First-principles data

Task: estimate the r2SCAN result for Ga at the fcc Cu Σ13 (320)[001] symmetric tilt boundary (one solute per 0.69 nm² of GB, occupying the Cu site that is most compressed) (remark: this method missed its lab check).
Answer: segregation energy ΔE_seg from a bulk Cu substitutional site (negative if bound) -0.08 eV